compound; symmetry; method; result
La4ZrP5; I4; r²SCAN+rVV10; "width of the energy range where the principal components of Re ε differ in sign 0.00 eV; average imaginary part of the interband relative permittivity (800–2500 nm) 3.3"
CoSeO4·5H2O; P-1; r²SCAN+U+rVV10; "pressure coefficient of the band gap dE_g/dP -42.1 meV/GPa; computed volume deformation potential of the band gap a_V 1.59 eV; computed dE_g^dir/d ln V 1.27 eV; relative change in magnetic moment per unit volumetric strain, (dM/M)/(dV/V) -0.01; bulk modulus under hydrostatic loading 37.6 GPa"
CoRh3Zn2; P4/mmm; r²SCAN+SOC; "Co orbital magnetic moment (spin quantization axis along c) 0.075 Bohr magnetons; orbital magnetic moment of cobalt with spins along the a axis 0.070 Bohr magnetons"
KScMo2O8; P-3m1; DFT-r2SCAN; "K/μ 1.81; compressional wave velocity 4.44 km/s; v_t 2.50 km/s; mean sound velocity v_m 2.78 km/s; Debye temperature θ_D 320 K; lower limit of lattice thermal conductivity 0.78 W/m-K"
SmCoSi3; I4mm; DFT-r2SCAN; "ε_2 at 0.5 eV excluding the intraband (Drude) term 39; ε_2 at 0.75 eV excluding the intraband (Drude) term 32; ε_2 at 1 eV excluding the intraband (Drude) term 23; ε_2 at 1.25 eV excluding the intraband (Drude) term 27; ε_2 at 1.5 eV excluding the intraband (Drude) term 35; ε_2 at 2 eV excluding the intraband (Drude) term 26"
CuCo4InSe8; F-43m; DFT-r2SCAN; "density of states effective mass for electrons 1.6 m₀; N_C (300 K) 5.2e+19 cm⁻³; ΔE to next CB 0.12 eV; hole effective mass m_h* 2.3 m₀; m_dh* 5.1 m₀; VB effective density of states at 300 K 2.9e+20 cm⁻³"
Sc2Pd2Ga; Immm; DFT-r2SCAN; "wavelength of the reflectance dip 450 nm; R_min at the reflectivity dip 39 %"
Rb2MnBr6; Fm-3m; r²SCAN+U+rVV10 shifted to the HSE06 gap; "direct optical absorption coefficient α at λ = 589 nm 49 per μm; ideal solar cell efficiency for a 0.5 μm thick absorber with direct absorption only 23.1 %"
Cu3CrTe3S; R3m; DFT-r2SCAN; "modulus of the chromium nuclear quadrupole coupling e²Qq/h 3.95 MHz; highest nuclear quadrupole resonance frequency of chromium 2.20 MHz; V_zz(Te) 4.90 ×10²¹ V/m²; tellurium electric field gradient (EFG) asymmetry parameter 0.72; V_zz(S) -1.34 ×10²¹ V/m²; sulfur electric field gradient (EFG) asymmetry parameter 0.05"
RhPd3Sb2; C2/m; DFT-r2SCAN; "CIE L* 83; CIE a* 0.00; CIE b* 3; colour coordinate C* (CIELAB) 3"
Y2MnCo3; P6_3/mmc; DFT-r2SCAN; "ε_2 at 3 eV excluding the intraband (Drude) term 12; ε_2 at 5 eV excluding the intraband (Drude) term 6.0"
LuTi2Ga4; I4/mmm; DFT-r2SCAN; K_0 106 GPa
K2PtNpO6; I4/mmm; DFT-HSE06; computed minimum direct band gap 0.84 eV
ErRh4B4; I4_1/acd; DFT-r2SCAN; average imaginary part of the interband relative permittivity (800–2500 nm) 36
BaLaPd2Zn2; P-3m1; DFT-r2SCAN; density of states at the Fermi energy 0.71 per eV per atom
Ta2PdAl3; P63/mmc; DFT-r2SCAN; "intraband plasma frequency 2.96 eV; rms electron group velocity at E_F 4.23 ×10⁵ m/s; interconnect figure of merit ρλ 25.5 ×10⁻¹⁶ Ω m²; lowest free-carrier plasma energy 2.39 eV; ω_p,max 3.86 eV; ρλ along the most favorable axis 15.9 ×10⁻¹⁶ Ω m²"